First-principles data

* the aqueous equilibrium [Al(C2H7O7P2)(H2O)4]²⁺ + H2O ⇌ [Al(C2H6O7P2)(H2O)5]⁺ + H⁺, ligand, in any protonation state: 1-hydroxyethane-1,1-diphosphonate: PBE0-D3(BJ)/SMD//B3LYP-D4 with 12 explicit outer waters (remark: the same calculation in ωB97M-V/SMD missed its lab check; the method's mean absolute error on like measurements is 2.2 log units) acid dissociation constant (pKa) at 25 °C 0.4
* gaseous InF2Cl, name: chlorodifluoroindium: B2GP-PLYP-D3(BJ)//ωB97X-D3(BJ) (remark: not checked against measurements) ionisation energy (vertical) 12.52 eV, adiabatic IE 11.70 eV, vertical EA 1.34 eV, adiabatic electron affinity 2.46 eV, VDE of the anion 3.54 eV
* outward hopping of F at the Si termination of Mo3Si(110), 1.5 × 10¹⁴ F atoms/cm², migration from the most favorable site 2.15–4.3 Å deep to the most favorable one no deeper than 2.15 Å: rev-vdW-DF2 + harmonic transition-state theory (remark: not checked against measurements) log₁₀(k/s⁻¹) at 200 °C 7.8, log₁₀(k/s⁻¹) at 300 °C 8.7, log₁₀(k/s⁻¹) at 400 °C 9.4
* Si(100)-(2×1):Cl with one Cl per dimer atom, etch step (*Si)2(*SiCl)SiCl + NH3(g) → (*Si)2(*SiCl)Si(NH2) + HCl(g) (NH3 replacing Cl), periodic slab with a lateral area of 1.18 nm²: r²SCAN+rVV10 (remark: its k-points omit Γ, so the gap may be too wide; the saddle covers only a later part of the step) theoretical HOMO–LUMO gap of the thin slab at the transition state, including surface states 1.52 eV
* Y-doped monoclinic ZrO2 (P21/c) with Y on 6.25% of cation sites and charge-compensating vacancies on 1.56% of O sites, on a (111) polar-phase template at +3% epitaxial strain, in its own energetically favored orientation, one Zr30Y2O63 quasirandom configuration: r²SCAN+rVV10 average volume per cation 34.79 Å^3, in-plane film stress, averaged over the two in-plane directions (tensile > 0) 0.3 GPa
* I-loss channel forming CCl2Br⁻ in DEA to gaseous CCl2BrI: r²SCAN-D4//ωB97X-D3(BJ) (remark: not checked against measurements) 0 K thermochemical threshold energy -0.61 eV
* amorphous In-Ga-Zn oxide (In:Ga:Zn = 1:3:6), O atom (bonded to 1 In and 2 Ga at 1.83 to 2.13 Å), defect-free, quenched sample 2: r²SCAN with semicore states (remark: such values missed their lab check; a learned potential made the glass) C_Q(¹⁷O) 4.60 MHz
* amorphous Ga2O3, Ga atom (bonded to 5 O; to 4 O without the defect; 3.47 Å from the defect) at an O vacancy (charge +2; the missing O was bonded to 3 Ga; nearest metals Ga at 2.4 Å, Ga at 2.5 Å, Ga at 2.6 Å, Ga at 3.5 Å and Ga at 3.5 Å): LAK on r²SCAN geometries (remark: such values missed their lab check; a learned potential made the glass; includes a lasting rearrangement of the glass) ⁷¹Ga quadrupolar coupling constant C_Q -35.9 MHz
* CO adsorbed at the fluorinated (0001) face of α-Al2O3, 15.3 bridging F per square nanometre, coverage 0.73 × 10¹⁴ cm⁻², molecular state: r²SCAN+rVV10 energy cost of deforming the surface to its adsorbed geometry 0.00 eV, distortion energy of the adsorbate, E_dist,ads 0.00 eV, interaction energy of the deformed adsorbate and surface -0.11 eV, Ec^nl contribution to E_ads -0.08 eV, change in vibrational zero-point energy (ZPE) due to adsorption 0.01 eV, highest harmonic ν̃ of the adsorbate 2193 cm^-1
* gas-phase reaction BF → B + F: a collision-limit estimate on ωB97M-V//PBE0-D3(BJ) (remark: not checked against measurements) upper bound on log10(k∞/s⁻¹) at 200 °C -68.3, upper bound on log10(k∞/s⁻¹) at 300 °C -53.6, upper bound on log10(k∞/s⁻¹) at 400 °C -43.2
* aqueous cleavage of the Si-As bond of SiH2(OH)-AsH2 (a cluster model of arsenic-doped silicon) by OH⁻, 3 additional explicit H₂O, etchant at 1 mol L⁻¹, associative reaction path: PBE0-D3(BJ)/SMD//B3LYP-D4 (remark: this method missed its lab check) Gibbs free energy of association of the separated reactants into the reactant complex at 25 °C -13.5 kJ/mol, relative Gibbs energy of TS1 (Si-O bond forming and H transfer, 25 °C, separated reactants taken as zero) 43.6 kJ/mol, ΔG(INT1, adduct) at 25 °C relative to separated reactants 3.2 kJ/mol, ΔG of the second intermediate vs. separated reactants (bond broken, new group bound to the center, 25 °C) -33.8 kJ/mol, Gibbs free energy change at 25 °C from the isolated reactants to the third transition state (transfer of hydrogen) -17.2 kJ/mol, ΔG(separated reactants → product complex) at 25 °C -61.9 kJ/mol
* cleavage of the Ge–Sn bond by aqueous OH⁻ in the GeF3-SnH3 cluster model of GeSn, 3 additional explicit H₂O, etchant at 1 mol L⁻¹, associative reaction path: PBE0-D3(BJ)/SMD//B3LYP-D4 (remark: this method missed its lab check) free energy of activation ΔG_act (25 °C, max. rise from reactants or any prior minimum) 100.3 kJ/mol, base-10 logarithm of the per-bond Eyring rate in s⁻¹ at 25 °C and an etchant concentration of 1 mol L⁻¹ -4.8
* defect complex of an oxygen vacancy and an added hydrogen atom near the a-HfO2/a-In3GaZn2O8 heterointerface, a-HfO2 side of interface 1, d = 5.1 Å: HISS (remark: one site in one model; shallow levels aren't counted; the passivant doesn't stay bonded at the defect) stable charge state q at EF = EV (amorphous In3GaZn2O8) 3 e, stable charge state with the Fermi level at the conduction band minimum of a-In3GaZn2O8 1 e
* the reaction HN(CH3)2* → N(CH3)2* + H* on Ru(0001): r²SCAN+rVV10//rev-vdW-DF2 (remark: not checked against measurements) ΔEr (each adsorbed species calculated separately) -0.29 eV
* substitutional copper on an tantalum site in a-Ta50N32O18, mean across local environments, one per site: RPBE on r²SCAN geometries (remark: not checked against measurements; a learned potential made the glass; only 2 sites gave a value; sites were chosen for an easy hop of the host's atom) vacancy exchange barrier with a neighboring Ta vacancy 0.84 eV, activation energy offset from tantalum self-diffusion by vacancy hopping (migration energy difference minus vacancy binding energy) -0.89 eV
* cubic ScAl (Pm-3m, #221), disorder due to antisite defects, direction-averaged, atomic motion neglected, long-range order 0.75, ordered limit 1, random limit 0: r²SCAN + Kubo-Greenwood on PBEsol geometries (remark: not checked against measurements; run without spin, though such a defect may be magnetic) ρ0 151 μΩ cm
* OH-terminated amorphous HfO2 (6.7 OH nm⁻²), dichlorobis(cyclopentadienyl)hafnium adsorbed on a full inhibitor layer of aniline (bound by aniline + OH* → C6H6N* + H2O; 4.2 per nm²), lateral cell area: 1.19 nm²: transition-state theory on HSE06-D3(BJ)//r²SCAN+rVV10 (remark: not checked against measurements; one patch of a glass that a learned potential made; with estimated vibrations) Arrhenius E_des for intact molecular desorption at 250 °C 0.67 eV, decadic logarithm of the molecular desorption rate constant in s⁻¹ at 150 °C 9.6, decadic logarithm of the molecular desorption rate constant in s⁻¹ at 250 °C 11.2, decadic logarithm of the molecular desorption rate constant in s⁻¹ at 350 °C 12.2
* amorphous Si3N4 (4.3 NH2/nm², 4.3 NH/nm²) after the reaction Mo(cht)(CO)3 → Mo(cht)(CO)2* + CO, reaction Mo(cht)(CO)2* + H2 → Mo(cht)(CO)(H2)* + CO, cell footprint 1.16 nm², gas pressure set to 10 Pa: transition-state theory on optB88-vdW//r²SCAN+rVV10 (remark: not checked against measurements; its edge-sharing tetrahedra may be unusually reactive; one patch of a glass that a learned potential made; the slab has a lower form; with estimated vibrations) lg(k/s⁻¹) for the reaction starting from the adsorbed state, 250 °C -7.8
* L12 Cu3Au, r2SCAN lattice parameters and atomic positions: r²SCAN+SOC average carrier speed at the Fermi level 10.2 ×10⁵ m/s
* the gas-phase reaction MgClBr → MgCl + Br: PBE0-D3(BJ) d_reactant(Mg-Br), leaving ligand 2.312 angstrom, total WMBO to the leaving ligand 0.44, relaxed force constant of the breaking bond 179 N/m, Bader charge of the leaving ligand in the reactant -0.83 e, electronic dissociation energy to unrelaxed fragments 406 kJ/mol
* 4H-SiC (P6_3mc, #186), N interstitial (N_i), 4H polytype, charge 0, Cs symmetry, local vibrational mode: the highest of 4, mainly a stretch of C-N: r²SCAN kinetic energy fraction of the mode localized on a C neighbor at 1.38 Å from the defect N 0.52, KE(defect N)/KE(mode) 0.47, polar angle θ of the displacement relative to c (defect N) 54 deg
* gas-phase ion-pair formation e⁻ + InMe3(SMe2) → InMe2(SMe2)⁺ + CH3⁻ + e⁻: r²SCAN-D4//ωB97X-D3(BJ) (remark: not checked against measurements) 0 K thermochemical threshold energy 7.73 eV
* subsurface F_i beneath Al/Rh-terminated RhAl(110), 1.3 F/nm², most stable site at a depth of 2.15–4.3 Å: RPBE on rescaled rev-vdW-DF2 geometries (remark: the same calculation in rev-vdW-DF2 missed its lab check on pure metals; reference state: has an imaginary mode, so a lower structure may lie near) ΔE vs. F(ads) 4.73 eV
* Si2N2O (Cmc21), Sn on Si's site, net spin 1 μB at charge -1 and 0 μB at charge -2: r²SCAN + one-dimensional multiphonon theory with HSE06 coupling (remark: one charge is never the lowest (negative U); one vibration describes it poorly; other routes probably dominate; such values missed their lab check badly, and real capture can be far faster) hole capture cross section by direct multiphonon emission at 300 K for the defect in charge state -2 4.1e-19 cm²